Calculated properties

germanium (Ge), interstitial H (H(i)), at the measured lattice, charge 0, spin 1/2, about D3d symmetry, nucleus: Ge with 4 Ge at 2.45 Å, 4.02 Å from the atom with the most spin, mean of 12 alike / r²SCAN on HSE06 geometries (remark: this charge is never the stable one; probably depends on the cell's size; the isotropic part lacks core polarization) / ⁷³Ge isotropic HF parameter a: -6.34 MHz / ⁷³Ge axial hyperfine parameter b (defined by A∥ = a + 2b): 0.05 MHz